Calculated properties

clean Ru(0001), reaction [C3H8N]* + Hf(NMe2)4 → NMe2* + [C3H8N]Hf(NMe2)3* (Hf(NMe2)4 = tetrakis(dimethylamido)hafnium) at a full inhibitor layer of trimethylamine (bound by NMe3 → C3H8N* + ½ H2; 3.2 per nm²), less one molecule per cell,, surface cell area 1.57 nm², p = 10 Pa | transition-state theory on r²SCAN+rVV10 (remark: not checked against measurements; from a constrained structure, not a true saddle; the product can fall back, so it assumes a further step that takes 1 s; with estimated vibrations) | log10 of the site-normalised net rate (s⁻¹) at 150 °C, parallel reactions not considered: -14.0 | log10 of the site-normalised net rate (s⁻¹) at 250 °C, parallel reactions not considered: -15.1 | log10 of the site-normalised net rate (s⁻¹) at 350 °C, parallel reactions not considered: -15.9
bare TiN(100), reaction [C6H6N]* + Ru(tmm)(CO)3 → [C6H6N]Ru(tmm)(CO)2* + CO (Ru(tmm)(CO)3 = tricarbonyl(trimethylenemethane)ruthenium) at a full inhibitor layer of aniline (bound by aniline → C6H6N* + ½ H2; 4.5 per nm²), 1.78 nm² cell, gas at 10 Pa | transition-state theory on rev-vdW-DF2//r²SCAN+rVV10 (remark: not checked against measurements; from a constrained structure, not a true saddle; its electronic state is in doubt; the final products' energy is unknown; with estimated vibrations) | log10 of the site-normalised net rate (s⁻¹) at 150 °C, parallel reactions not considered: -68.8 | log10 of the site-normalised net rate (s⁻¹) at 250 °C, parallel reactions not considered: -56.1 | log10 of the site-normalised net rate (s⁻¹) at 350 °C, parallel reactions not considered: -47.4
beta-Si3N4 (0001) with 6.0 OH and 6.0 NH groups per nm², reaction N-H* + Hf(NO3)4 → N-Hf(NO3)3* + HNO3, surface cell area 1.50 nm², p = 10 Pa | transition-state theory on r²SCAN+rVV10 (remark: this method missed its lab check on sticking probabilities; includes a surface proton's move; other bonds change too; the slab has a lower form; with estimated vibrations) | log10 of the site-normalised net rate (s⁻¹) at 150 °C, parallel reactions not considered: -15.3 | log10 of the site-normalised net rate (s⁻¹) at 250 °C, parallel reactions not considered: -10.1 | log10 of the site-normalised net rate (s⁻¹) at 350 °C, parallel reactions not considered: -7.7 | log10 of the site-normalised net rate (s⁻¹) at 450 °C, parallel reactions not considered: -7.0
bare W(110), reaction [C2H5O]* + Hf(MeCp)2Me(OMe) → Me* + [C2H5O]Hf(MeCp)2(OMe) (Hf(MeCp)2Me(OMe) = methoxo(methyl)bis(methylcyclopentadienyl)hafnium) at a full inhibitor layer of ethanol (bound by EtOH → C2H5O* + ½ H2; 6.7 per nm²), 1.48 nm² cell, gas at 10 Pa | transition-state theory on optB88-vdW//r²SCAN+rVV10 (remark: not checked against measurements; a higher saddle may lie on the way; an inhibitor lifts off the surface, over an unknown barrier; from a constrained structure, not a true saddle; includes a rearrangement of the surface; the separated products may be too high; the top may be a constrained point on the way into the layer; with estimated vibrations) | log10 of the site-normalised net rate (s⁻¹) at 150 °C, parallel reactions not considered: -28.1 | log10 of the site-normalised net rate (s⁻¹) at 250 °C, parallel reactions not considered: -23.7 | log10 of the site-normalised net rate (s⁻¹) at 350 °C, parallel reactions not considered: -20.7
hydroxylated m-ZrO2(-111), bridging OH coverage 4.5 nm⁻², reaction O-H* + Si(nPr)(OMe)3 → O-Si(nPr)(OMe)2* + MeOH (Si(nPr)(OMe)3 = trimethoxy(propyl)silane), surface cell area 1.33 nm², p = 10 Pa | transition-state theory on rev-vdW-DF2//r²SCAN+rVV10 (remark: this method missed its lab check on sticking probabilities; includes a rearrangement of the surface) | log10 of the site-normalised net rate (s⁻¹) at 150 °C, parallel reactions not considered: 4.3 | log10 of the site-normalised net rate (s⁻¹) at 250 °C, parallel reactions not considered: 4.3 | log10 of the site-normalised net rate (s⁻¹) at 350 °C, parallel reactions not considered: 4.0 | log10 of the site-normalised net rate (s⁻¹) at 450 °C, parallel reactions not considered: 2.9
a-HfO2 (6.7 OH/nm²), reaction O-H* + SiMe3(NEt2) → O-SiMe3* + HNEt2 (SiMe3(NEt2) = (diethylamino)trimethylsilane), surface cell area 1.19 nm², p = 10 Pa | transition-state theory on r²SCAN+rVV10 (remark: this method missed its lab check on sticking probabilities; one patch of a glass that a learned potential made; the saddle covers only part of the step) | log10 of the site-normalised net rate (s⁻¹) at 150 °C, parallel reactions not considered: -2.3 | log10 of the site-normalised net rate (s⁻¹) at 250 °C, parallel reactions not considered: -2.6 | log10 of the site-normalised net rate (s⁻¹) at 350 °C, parallel reactions not considered: -2.9 | log10 of the site-normalised net rate (s⁻¹) at 450 °C, parallel reactions not considered: -3.0
a-SiO2 (4.1 OH/nm²), reaction O-H* + Hf(OiPr)4 → O-Hf(OiPr)3* + iPrOH (Hf(OiPr)4 = tetraisopropoxohafnium) at a full inhibitor layer of (dimethylamino)trimethylsilane (bound by SiMe3(NMe2) + H* → SiC3H9* + C2H7N; 2.8 per nm²), less one molecule per cell,, surface cell area 1.45 nm², p = 10 Pa | transition-state theory on r²SCAN+rVV10 (remark: not checked against measurements; crowded by its periodic images; from a constrained structure, not a true saddle; one patch of a glass that a learned potential made; the slab has a lower form; with estimated vibrations) | log10 of the site-normalised net rate (s⁻¹) at 150 °C, parallel reactions not considered: 3.6 | log10 of the site-normalised net rate (s⁻¹) at 250 °C, parallel reactions not considered: 2.0 | log10 of the site-normalised net rate (s⁻¹) at 350 °C, parallel reactions not considered: 0.9
a-Al2O3 (7.2 OH/nm²), reaction [C2H3O2]* + Mo(CO)6 → [C2H3O2]Mo(CO)5* + CO at a full inhibitor layer of acetic acid (bound by AcOH + OH* → C2H3O2* + H2O; 5.4 per nm²), less one molecule per cell,, surface cell area 1.11 nm², p = 10 Pa | transition-state theory on optB88-vdW//r²SCAN+rVV10 (remark: not checked against measurements; one patch of a glass that a learned potential made; the reference layer relaxed to a lower form; the slab has a lower form; with estimated vibrations) | log10 of the site-normalised net rate (s⁻¹) at 150 °C, parallel reactions not considered: -5.0 | log10 of the site-normalised net rate (s⁻¹) at 250 °C, parallel reactions not considered: -4.1 | log10 of the site-normalised net rate (s⁻¹) at 350 °C, parallel reactions not considered: -3.5
amorphous MoO3, OH coverage 4.1 nm⁻² (native MoOx model), reaction C3H9Si* + H2O → C3H10OSi + H* at a full inhibitor layer of (dimethylamino)trimethylsilane (bound by SiMe3(NMe2) + H* → SiC3H9* + C2H7N; 2.7 per nm²), surface cell area 1.46 nm², p = 10 Pa | transition-state theory on rev-vdW-DF2//r²SCAN+rVV10 (remark: r2SCAN+rVV10 missed its lab check on layers' densities and losses; an approximate top, which may be no true saddle; one patch of a glass that a learned potential made; the loss may only thin the layer; with estimated vibrations) | log10 of the site-normalised net rate (s⁻¹) at 150 °C, parallel reactions not considered: -10.3 | log10 of the site-normalised net rate (s⁻¹) at 250 °C, parallel reactions not considered: -8.2 | log10 of the site-normalised net rate (s⁻¹) at 350 °C, parallel reactions not considered: -6.7 | log10 of the site-normalised net rate (s⁻¹) at 450 °C, parallel reactions not considered: -5.7
bare C54-TiSi2(001), reaction HfCl4 → HfCl3* + Cl* at a full inhibitor layer of ethanol (bound by EtOH → C2H5O* + H*; 5.1 per nm²), 1.57 nm² cell, gas at 10 Pa | transition-state theory on optB88-vdW//r²SCAN+rVV10 (remark: not checked against measurements; from a constrained structure, not a true saddle; other bonds change too; the inhibitors move aside, over an unknown barrier; the product can fall back, so it assumes a further step that takes 1 s; the slab has a lower form; the top may be a constrained point on the way into the layer; with estimated vibrations) | log10 of the site-normalised net rate (s⁻¹) at 150 °C, parallel reactions not considered: -17.8 | log10 of the site-normalised net rate (s⁻¹) at 250 °C, parallel reactions not considered: -17.1 | log10 of the site-normalised net rate (s⁻¹) at 350 °C, parallel reactions not considered: -16.5
bare Cu(111), reaction [CH3O3S]* + HfCp(NMe2)3 → NMe2* + [CH3O3S]Hf(C5H5)(NMe2)2 (HfCp(NMe2)3 = (cyclopentadienyl)tris(dimethylamido)hafnium) at a full inhibitor layer of methanesulfonic acid (bound by MeSO3H → CH3SO3* + ½ H2; 5.4 per nm²), 1.48 nm² cell, gas at 10 Pa | transition-state theory on r²SCAN+rVV10 (remark: not checked against measurements; a surface atom is drawn up, over an unknown barrier; an inhibitor lifts off the surface, over an unknown barrier; from a constrained structure, not a true saddle; the reference layer relaxed to a lower form; with estimated vibrations) | log10 of the site-normalised net rate (s⁻¹) at 150 °C, parallel reactions not considered: -17.7 | log10 of the site-normalised net rate (s⁻¹) at 250 °C, parallel reactions not considered: -14.8 | log10 of the site-normalised net rate (s⁻¹) at 350 °C, parallel reactions not considered: -12.8
model native oxide of Cu: Cu2O(100), bridging OH coverage 5.6 per nm², reaction Hf(NMe2)4 → Hf(NMe2)3* + NMe2* (Hf(NMe2)4 = tetrakis(dimethylamido)hafnium) at a full inhibitor layer of acetylacetone (enol) (bound by Hacac + OH* → C5H7O2* + H2O; 2.8 per nm²), surface cell area 1.43 nm², p = 10 Pa | transition-state theory on r²SCAN+rVV10 (remark: not checked against measurements; a higher saddle may lie on the way; an unconfirmed saddle; in the adsorbed product the ligand only bridges to the surface; the product can fall back, so it assumes a further step that takes 1 s; with estimated vibrations) | log10 of the site-normalised net rate (s⁻¹) at 150 °C, parallel reactions not considered: -37.8 | log10 of the site-normalised net rate (s⁻¹) at 250 °C, parallel reactions not considered: -34.1 | log10 of the site-normalised net rate (s⁻¹) at 350 °C, parallel reactions not considered: -31.6